ωB97M-V/SMD//B3LYP-D4 with no outer waters predicts that [Ga(C7H6N2)(H2O)5]3+ (solvent: water) (octahedral, singlet, ligand bound by 1 ring N, protonated at ring N; ligand, in any protonation state: benzimidazole) has an intrinsic atomic orbital charge on Ga of 1.38 e, an intrinsic atomic orbital charge on the benzimidazole ligand of 0.38 e, a mean intrinsic atomic orbital charge per water ligand of 0.25 e and an intrinsic atomic orbital charge on the most positive H of 0.456 e. PBEsol ΔSCF on r²SCAN+rVV10 geometries predicts that an O atom (in C3H9AlNO; bonded to C and Al; accepting 2 H bonds from N) of the adsorbed product of the step N-AlMe(OiPr)* + NH3 → N-Al(NH2)(OiPr)* + CH4 (earlier: AlMe2(OiPr) monomer binds at N-H and loses Me as CH4) on Si3N4(0001) (β phase, NH2: 6.0 nm⁻², NH: 6.0 nm⁻²) (surface coverage 0.67 nm⁻²) (remark: not checked against measurements; the product may have lower forms) has a core-level O 1s binding-energy shift (relative to O bonded to C and Al in gaseous AlMe2(OiPr)) of -1.94 eV. optB88-vdW//r²SCAN+rVV10 gives the reaction Mo(PhEt)2 → C16H19Mo* + H* (by C-H scission; Mo(PhEt)2 = bis(ethylbenzene)molybdenum) at a full inhibitor layer of ethanol (bound by EtOH → C2H5O* + ½ H2; 6.7 per nm²) on clean (110) facet of W (in-plane cell area 1.48 nm²) (remark: not checked against measurements) a reaction energy (from the separated reactants to the adsorbed products) of 0.87 eV. ωB97M-V//r²SCAN+rVV10 gives the reaction Al(CH3)3(g) → Al(CH3)2* + CH3* (dissociative adsorption; Al(CH3)2 goes to the N atom and CH3 to the Al atom) at two bonded surface atoms (bare Al and bare N) on AlN(10-10) clean surface (in-plane supercell area 1.23 nm²) (remark: not checked against measurements) an adsorption energy before reaction (negative if bound) of -3.06 eV and a reaction energy (from the separated reactants to the product) of -3.17 eV. detailed balance with unit sticking on optB88-vdW//rev-vdW-DF2 gives CH3Cl on the Al-terminated (001) surface of θ-phase CuAl2 (remark: the same calculation in rev-vdW-DF2 missed its lab check on binding energies) a log10 of the desorption rate constant in s⁻¹ (200 °C) of 11.1, a log10 of the desorption rate constant in s⁻¹ (300 °C) of 11.6 and a log10 of the desorption rate constant in s⁻¹ (400 °C) of 11.9. r2SCAN gives substitutional Pd on the Al site in aluminium arsenide (AlAs) a Bader charge of the Pd atom (defect charge -2) of -0.19 e. TASK predicts that the amorphous Al2O3/bixbyite In2O3(001) interface with one nearby In atom replaced by Mg (3.8 Å away from interface 1, within the bixbyite In2O3) (remark: one site in one model; the same calculation in HSE06 missed its lab check) has a transition level above valence band of bixbyite In2O3 (+1/-1) of 0.09 eV. HSE06 on r²SCAN+rVV10 geometries predicts that wurtzite-type Al0.75Sc0.25N with gallium substituted on 8.33% of the cation sites ((0001) film, 0% biaxial strain, one Al32Sc12Ga4N48 SQS, lowest-barrier unconstrained switching path found, 48 f.u.) (remark: not checked against measurements) has a switching barrier of 73.9 meV per formula unit. LDA gives Ca and Hf co-doped wurtzite AlN (8.33% and 8.33% of cation sites, respectively) (zero stress, single Al40Ca4Hf4N48 SQS, monodomain state) (remark: not checked against measurements) a piezoelectric constant e33 of 1.91 C/m², a piezoelectric constant e31 of -0.71 C/m², a piezoelectric constant e15 of -0.38 C/m² and a piezoelectric constant e31,f of a clamped film of -1.56 C/m². rev-vdW-DF2//r²SCAN+rVV10 predicts that the reaction H(g) → H(surface) on H-covered Cu(111) at a coverage of 27.3 H atoms/nm², starting from the clean surface (0.66 nm² slab cell) (remark: r2SCAN+rVV10 missed its lab check; a rebuilt layer, which a real surface needn't reach) has a mean reaction energy (from zero up to this coverage) of -2.34 eV. r²SCAN on HSE06 geometries predicts that a substitutional Mg impurity in diamond (carbon) (charge +1, spin 3/2, about Td symmetry, nucleus: C with 4 C at 1.52 to 1.55 Å, 2.31 Å from the atom with the most spin, mean of 12 alike) (remark: in a test radical the isotropic part was over 25% off the all-electron value) has an isotropic ¹³C hyperfine coupling a of 10.0 MHz and an axial ¹³C hyperfine coupling b (A∥ = a + 2b) of 2.00 MHz. B2GP-PLYP-D3(BJ)//ωB97X-D3(BJ) gives the gas-phase dissociative ionization e⁻ + GaH3(NHMe2) → GaH3 + HNMe2⁺ + 2 e⁻ (remark: not checked against measurements) a thermochemical threshold energy at 0 K of 9.27 eV.